1. BaAuO2 (P63/mmc), [0001], [11-20] shear strain component = +2.25%: LDA mean density of states in a window of roughly ±0.2 eV centred on EF 1.508 states/eV per atom
2. VTiSi (P4/nmm), in the unit cell of ZrTiSi: SCAN mean density of states in a window of roughly ±0.2 eV centred on EF 1.121 states/eV per atom
3. ZrMo3CN (Imm2): GGA-PBEsol mean density of states in a window of roughly ±0.2 eV centred on EF 0.502 states/eV per atom, Hill shear modulus 137.9 GPa, isotropic Young's modulus in the Voigt–Reuss–Hill (VRH) scheme 349.8 GPa, ħω_p (directional average) 3.945 eV, bulk resistivity × MFP, directional mean 12.59 10⁻¹⁶ Ω m², Hill-averaged Poisson ratio 0.268
4. Ru2N (P63/mmc): r²SCAN mean density of states in a window of roughly ±0.2 eV centred on EF 0.913 states/eV per atom
5. Nb2Fe (I4/mcm): r²SCAN+SOC mean density of states in a window of roughly ±0.2 eV centred on EF 0.958 states/eV per atom
6. Ta3Ru (Pm-3n): TPSS mean density of states in a window of roughly ±0.2 eV centred on EF 0.635 states/eV per atom
7. Pd2PtAu (P4/mmm): PBEsol+SOC mean density of states in a window of roughly ±0.2 eV centred on EF 1.361 states/eV per atom
8. ScCu4Al (F-43m): r²SCAN mean density of states in a window of roughly ±0.2 eV centred on EF 0.150 states/eV per atom
9. Zr6PtZn (Pm-3): WC mean density of states in a window of roughly ±0.2 eV centred on EF 1.300 states/eV per atom
10. Lu2NBi (P4/nmm), in the unit cell of La2NBi: GGA-PBEsol mean density of states in a window of roughly ±0.2 eV centred on EF 0.115 states/eV per atom
11. W2Nb5 (R-3m), in the unit cell of Ta2Nb5: HSE mean density of states in a window of roughly ±0.2 eV centred on EF 0.951 states/eV per atom
12. Sb3Se2 (I4/mmm): HSE mean density of states in a window of roughly ±0.2 eV centred on EF 0.453 states/eV per atom
13. Mo6RuAg (Pm-3): HSE mean density of states in a window of roughly ±0.2 eV centred on EF 0.748 states/eV per atom
14. Y3AlO (Pm-3m): WC mean density of states in a window of roughly ±0.2 eV centred on EF 0.554 states/eV per atom, Hill shear modulus 53.11 GPa, isotropic Young's modulus in the Voigt–Reuss–Hill (VRH) scheme 132.7 GPa, elastic stiffness c11 161.6 GPa, elastic stiffness c12 51.65 GPa, elastic stiffness c44 51.90 GPa
15. MgScCu4 (F-43m): HSE mean density of states in a window of roughly ±0.2 eV centred on EF 0.421 states/eV per atom, Hill shear modulus 53.51 GPa, isotropic Young's modulus in the Voigt–Reuss–Hill (VRH) scheme 135.5 GPa, elastic stiffness c11 154.0 GPa, elastic stiffness c12 67.83 GPa, elastic stiffness c44 61.86 GPa
16. Pt3Zn5 (Cmmm): MVS mean density of states in a window of roughly ±0.2 eV centred on EF 0.239 states/eV per atom